* PtPdSi2 (No. 11): PBEsol mean density of states in a window of roughly ±0.2 eV centred on EF 0.250 states/eV per atom
* L11 PtCu(10-10) surface, t_film = 5.5 Å: PBE mean density of states in a window of roughly ±0.2 eV centred on EF 0.835 states/eV per atom
* VW2, (001)-oriented film, film thickness ~13 Å, {110}-oriented with respect to the parent cubic axes, Mo in place of the outermost W: WC mean density of states in a window of roughly ±0.2 eV centred on EF 0.705 states/eV per atom
* Si2CGe(100) surface (No. 31), t_film = 5.2 Å: LDA mean density of states in a window of roughly ±0.2 eV centred on EF 0.453 states/eV per atom
* BeGePAs(11-20) surface (No. 160), t_film = 9.4 Å: LDA (remark: doubtful) mean density of states in a window of roughly ±0.2 eV centred on EF 0.058 states/eV per atom
* Pt2GeSi (Pmma), (100) surface, 5.0 Å film: LDA mean density of states in a window of roughly ±0.2 eV centred on EF 0.166 states/eV per atom
* TiSSe (No. 156), 2D sheet, 2 monolayers: LDA mean density of states in a window of roughly ±0.2 eV centred on EF 0.249 states/eV per atom
* NiCu5(100) surface (No. 12), t_film = 4.1 Å: optB88-vdW mean density of states in a window of roughly ±0.2 eV centred on EF 0.445 states/eV per atom
* YNi2B2C(100) surface (No. 139), t_film = 7.0 Å: r2SCAN mean density of states in a window of roughly ±0.2 eV centred on EF 0.451 states/eV per atom
* delta-NbNi3: PBEsol mean density of states in a window of roughly ±0.2 eV centred on EF 0.644 states/eV per atom
* HfSTe (No. 156), 2D sheet, layer count 1: PBE+D3(BJ) mean density of states in a window of roughly ±0.2 eV centred on EF 0.224 states/eV per atom
* LiMg2Sn(010) surface (No. 8), t_film = 8.1 Å: LDA mean density of states in a window of roughly ±0.2 eV centred on EF 0.219 states/eV per atom
* delta-AuSn(10-10) surface (No. 194), t_film = 3.8 Å: PBE mean density of states in a window of roughly ±0.2 eV centred on EF 0.662 states/eV per atom
* Fe2Si (I4/mmm), (001) surface, 8.8 Å film: LDA mean density of states in a window of roughly ±0.2 eV centred on EF 1.072 states/eV per atom, spin polarization near the Fermi level -40.09 %, maximum local spin moment 2.258 Bohr magnetons
* TiZrCN(110) surface (No. 123), t_film = 6.7 Å: PBEsol mean density of states in a window of roughly ±0.2 eV centred on EF 0.299 states/eV per atom
* TaC (F-43m): PBEsol mean density of states in a window of roughly ±0.2 eV centred on EF 0.360 states/eV per atom, average vF 6.948 10⁵ m/s
* TaSiAs (P4/nmm): PBE mean density of states in a window of roughly ±0.2 eV centred on EF 0.244 states/eV per atom
* WRuO4(010) surface (No. 65), t_film = 6.8 Å: vdW-DF-C09 mean density of states in a window of roughly ±0.2 eV centred on EF 0.546 states/eV per atom
* Sr2CuO2I2 (No. 139): PBE+D3 mean density of states in a window of roughly ±0.2 eV centred on EF 0.145 states/eV per atom
* TiSi, (010)-oriented film, thickness ≈ 8 Å, Ta substituted for the outermost Ti: r2SCAN mean density of states in a window of roughly ±0.2 eV centred on EF 0.630 states/eV per atom
* L10 NiPt (P4/mmm), (110) surface, 5.7 Å film: PBEsol mean density of states in a window of roughly ±0.2 eV centred on EF 1.752 states/eV per atom, spin polarization near the Fermi level -37.58 %, maximum local spin moment 0.811 Bohr magnetons
* AuCuSn2(10-10) surface (No. 164), t_film = 3.7 Å: PBEsol mean density of states in a window of roughly ±0.2 eV centred on EF 0.542 states/eV per atom
* hcp Fe(11-20) surface, t_film = 7.3 Å: PBE (remark: doubtful) mean density of states in a window of roughly ±0.2 eV centred on EF 2.175 states/eV per atom
* V2N(110) surface (No. 141), t_film = 4.2 Å: WC mean density of states in a window of roughly ±0.2 eV centred on EF 1.163 states/eV per atom
* CoNiGe2 (Pmn21), (010) surface, 10.7 Å film: RPBE mean density of states in a window of roughly ±0.2 eV centred on EF 0.831 states/eV per atom
* Pt2Si (P-62m), (10-10) surface, 16.9 Å film: r2SCAN+rVV10 mean density of states in a window of roughly ±0.2 eV centred on EF 0.215 states/eV per atom
* Zr2CN (P4/mmm): PW91 mean density of states in a window of roughly ±0.2 eV centred on EF 0.249 states/eV per atom, average vF 7.989 10⁵ m/s
* Ga3NAs2 (No. 156): LDA mean density of states in a window of roughly ±0.2 eV centred on EF 0.093 states/eV per atom
* YMnSi(100) surface (No. 129), t_film = 9.7 Å: PBE mean density of states in a window of roughly ±0.2 eV centred on EF 0.813 states/eV per atom, spin polarization near the Fermi level -10.82 %, maximum local spin moment 2.521 Bohr magnetons
* beta-MoNi4: AM05 mean density of states in a window of roughly ±0.2 eV centred on EF 1.071 states/eV per atom
* O1-CoO2 (No. 164): LDA (VWN) (remark: doubtful: the pseudopotential, basis or grid may have caused an error) mean density of states in a window of roughly ±0.2 eV centred on EF 0.873 states/eV per atom, spin polarization near the Fermi level -50.85 %, maximum local spin moment 0.602 Bohr magnetons
* WPb2(0001) surface (No. 180), t_film = 10.2 Å: PBE mean density of states in a window of roughly ±0.2 eV centred on EF 0.905 states/eV per atom